According to r²SCAN, a neutral N vacancy (V_N) (site 5 of 5) in Al3B2N5 (R3m) (40-atom cell) has a mean outward shift of the defect site's first shell of neighbours of -0.022 Å and a largest shift of a host atom of 0.069 Å. At the r²SCAN level, a neutral Te vacancy (V_Te) (next to 4 Cd) in Cd4HgSeTe4 (Cm) (30-atom cell) shows a mean outward shift of the defect site's first shell of neighbours of -0.359 Å and a largest shift of a host atom of 0.848 Å. According to r²SCAN, a neutral vanadium vacancy (Vac_V) (site 1 of 2) in HfV6Ga6 (Immm) (26-atom cell) has a mean outward shift of the defect site's first shell of neighbours of -0.010 Å and a largest shift of a host atom of 0.057 Å. At the r²SCAN level, a neutral Pd vacancy (V_Pd) (next to 6 Pd and 6 Pt) in Pt4Pd3 (Immm) (35-atom cell) shows a mean outward shift of the defect site's first shell of neighbours of -0.052 Å and a largest shift of a host atom of 0.099 Å. According to PBEsol, a neutral Ta vacancy (V_Ta) (next to 12 Co and 4 Ta) in Ta3WCo8 (P3m1) (36-atom cell) has a mean outward shift of the defect site's first shell of neighbours of -0.035 Å and a largest shift of a host atom of 0.270 Å. At the r²SCAN level, a neutral Zr vacancy (V_Zr) in Zr2Nb2Pd (I4/mmm) (25-atom cell) shows a mean outward shift of the defect site's first shell of neighbours of 0.013 Å and a largest shift of a host atom of 0.164 Å. At the r²SCAN level, a neutral Se vacancy (V_Se) (site 1 of 3) in BaAg2GeSSe3 (P1) (32-atom cell) shows a mean outward shift of the defect site's first shell of neighbours of -0.250 Å and a largest shift of a host atom of 0.543 Å. According to r²SCAN, a neutral Zn vacancy (V_Zn) in CdZn2STe2 (C222) (24-atom cell) has a mean outward shift of the defect site's first shell of neighbours of 0.016 Å and a largest shift of a host atom of 0.159 Å. According to r²SCAN, neutral antisite In on the Mg sublattice (In_Mg) (site 3 of 5) in Mg14InBi (P4/mmm) (32-atom cell) has a mean outward shift of the defect site's first shell of neighbours of 0.019 Å and a largest shift of a host atom of 0.094 Å. At the r²SCAN level, a neutral Zn vacancy (V_Zn) (site 1 of 2) in SrAg6Zn6 (C2/m) (26-atom cell) shows a mean outward shift of the defect site's first shell of neighbours of 0.012 Å and a largest shift of a host atom of 0.253 Å. At the r²SCAN level, a neutral Si vacancy in Ni3ZnSi2 (P6/mmm) (36-atom cell) shows a mean outward shift of the defect site's first shell of neighbours of -0.018 Å and a largest shift of a host atom of 0.064 Å. At the r²SCAN level, neutral antisite Y on the La sublattice (Y_La) in LaYO3 (P-6m2) (45-atom cell) shows a mean outward shift of the defect site's first shell of neighbours of -0.100 Å and a largest shift of a host atom of 0.100 Å. At the r²SCAN level, a neutral Hg vacancy (V_Hg) (next to 2 S and 2 Se) in Hg3SSeTe (Imm2) (30-atom cell) shows a mean outward shift of the defect site's first shell of neighbours of -0.149 Å and a largest shift of a host atom of 0.267 Å. At the PBEsol level, a neutral Cu vacancy (V_Cu) in MnCu4ZnAl2 (P4/mmm) (32-atom cell) shows a mean outward shift of the defect site's first shell of neighbours of -0.024 Å and a largest shift of a host atom of 0.095 Å. At the r²SCAN level, a neutral Al vacancy (V_Al) (8-fold site) in RuNi4Al5 (P4/m) (30-atom cell) shows a mean outward shift of the defect site's first shell of neighbours of -0.023 Å and a largest shift of a host atom of 0.026 Å. According to r²SCAN, a neutral Zr vacancy in ZrMnRh2 (Fm-3m) (32-atom cell) has a mean outward shift of the defect site's first shell of neighbours of -0.018 Å and a largest shift of a host atom of 0.074 Å.